formula; space group; theory; shear modulus μ [GPa]; Young's modulus (Y) [GPa]; experimental value
monoclinic calcium platinum silicide (Ca₂PtSi₂); C2/m; DFT-r2SCAN; 44; 111; -
orthorhombic sulfur; Pbcn; r²SCAN+D4; 3; 9; "S (Fddd): Young's modulus = 19.4 GPa; S (orthorhombic, Fddd): shear modulus = 5.3 GPa (single crystal, 298 K, isotropic average)"
cubic cobalt silicide (Co₇Si); Fm3̄m; DFT-r2SCAN; 86; 225; -
K2Cu9CdV6O26; Pm; r²SCAN+U; 21; 59; -
MAX-phase V₂GaN; -; DFT-PBEsol; 113; 283; -
hexagonal yttrium rhodium boride (YRh₃B₂); P6/mmm; DFT-r2SCAN; 113; 291; -
V2WMo; Fm-3m; DFT-r2SCAN; 63; 175; -
cubic ZnTeO₄; F4̄3m; DFT-r2SCAN; 9; 27; -
tetragonal intermetallic Nb₈Mn; I4/mmm; DFT-r2SCAN; 36; 100; -
LiLaO2; P21/c; DFT-r2SCAN; 53; 136; -
orthorhombic Hg₂CdTe₂Se; Cmc2₁; DFT-r2SCAN; 14; 37; -
orthorhombic Hf₃SiC; Cmcm; DFT-r2SCAN; 106; 265; -
LaRh3B2; P6/mmm; DFT-r2SCAN; 96.7; 252; -
monoclinic trititanium pentoxide; C2/m; DFT-r2SCAN; 82; 215; -
tetragonal intermetallic ZrNbGa; I4/mmm; DFT-r2SCAN; 49; 131; -
Ga2AlPSe3; Cm; r²SCAN+rVV10; 32; 80; -
monoclinic Sc₆Te₂Se; C2/m; DFT-r2SCAN; 43; 108; -
orthorhombic intermetallic Ti₂Cr₃Pt₃; Pmmm; DFT-r2SCAN; 98; 248; -
CaAl2O4; P63; DFT-r2SCAN; 46; 117; -
monoclinic SnI₂Cl₂; C2/c; r²SCAN+rVV10; 4; 10; -
triclinic monocalcium phosphate; P1̄; DFT-r2SCAN; 29; 73; -
monoclinic Fe₅SiO₈; P2₁/c; r²SCAN+U; 64; 171; -
tetragonal intermetallic KMgBi; P4/nmm; DFT-r2SCAN; 14; 36; -
tetragonal calcium nickel silicide (CaNiSi₃); I4mm; DFT-r2SCAN; 58.9; 149; -